Simulation summary

compound, symmetry, case, method, remark, result
SrMg7Al5, Cm, "neutral antisite Al on the Mg sublattice (next to 4 Al, 9 Mg and 1 Sr), supercell of 26 atoms", HSE06, -, density of electronic states g(E) within roughly 0.4 eV on either side of the Fermi level 0.344 states/eV per atom
Ti2PtPdIn2, P-6m2, -, HSE06, -, density of electronic states g(E) within roughly 0.4 eV on either side of the Fermi level 0.491 states/eV per atom
Ba5La3S8, R-3m, "Cs incorporated on the Ba sublattice (site 2 of 3), 1-in-10 replacement", r2SCAN, -, density of electronic states g(E) within roughly 0.4 eV on either side of the Fermi level 0.314 states/eV per atom
B2 PdAl, -, "Zr incorporated on the Pd sublattice, 1-in-16 replacement", PBEsol, -, density of electronic states g(E) within roughly 0.4 eV on either side of the Fermi level 0.426 states/eV per atom
Ag5Sn, R32, "Pb incorporated on the Sn sublattice, 25% Pb doping", r2SCAN+SOC, -, density of electronic states g(E) within roughly 0.4 eV on either side of the Fermi level 0.279 states/eV per atom
Fe2RhAu, P4/mmm, -, vdW-DF2, -, density of electronic states g(E) within roughly 0.4 eV on either side of the Fermi level 0.913 states/eV per atom; spin polarization near the Fermi level -35.15 %; max. atomic spin moment m_s 2.792 Bohr magnetons
Pt2Pd3, I4/mmm, "Au substituting for Pd (next to 8 Pd and 4 Pt), 1 in 15", rev-vdW-DF2, -, density of electronic states g(E) within roughly 0.4 eV on either side of the Fermi level 1.615 states/eV per atom
Cr23C6-type Fe23B6, Fm-3m, "O incorporated on the B sublattice, 1-in-6 replacement", LDA, -, density of electronic states g(E) within roughly 0.4 eV on either side of the Fermi level 1.236 states/eV per atom; spin polarization near the Fermi level 9.90 %; net spin magnetic moment per cell 43.41 Bohr magnetons; max. atomic spin moment m_s 2.459 Bohr magnetons
Fe3GaAl, R-3m, -, PBEsol, -, density of electronic states g(E) within roughly 0.4 eV on either side of the Fermi level 0.749 states/eV per atom; spin polarization near the Fermi level -22.23 %; elastic constant C11 255.4 GPa; elastic constant C12 141.5 GPa; elastic constant C13 45.00 GPa; elastic constant C33 217.5 GPa
Ba2MgPd4In3, P-4m2, "neutral antisite Mg on the Pd sublattice (site 1 of 3), supercell of 30 atoms", r2SCAN, -, density of electronic states g(E) within roughly 0.4 eV on either side of the Fermi level 0.542 states/eV per atom
Cs2ZnF5, P4/mmm, "neutral Cs monovacancy, supercell of 32 atoms", HSE06, "doubtful: the average over energy may be far from the value at the Fermi level itself, and can even change the other way", density of electronic states g(E) within roughly 0.4 eV on either side of the Fermi level 0.432 states/eV per atom
Ge2SbSe3, P-1, "neutral Se vacancy (next to 3 Ge), 36-atom cell", r2SCAN+rVV10, -, density of electronic states g(E) within roughly 0.4 eV on either side of the Fermi level 0.194 states/eV per atom
Zr2NiSi2, C2/m, -, LDA, -, density of electronic states g(E) within roughly 0.4 eV on either side of the Fermi level 0.554 states/eV per atom
CuInSn2, P4/mmm, -, PBEsol, -, density of electronic states g(E) within roughly 0.4 eV on either side of the Fermi level 0.383 states/eV per atom
La4AgPdNi6As8, I-42m, -, TM, "doubtful: the average over energy may be far from the value at the Fermi level itself, and can even change the other way", density of electronic states g(E) within roughly 0.4 eV on either side of the Fermi level 0.466 states/eV per atom
Nb2Mo3S7Se3, Cm, -, HSE06+D3(BJ), -, density of electronic states g(E) within roughly 0.4 eV on either side of the Fermi level 0.163 states/eV per atom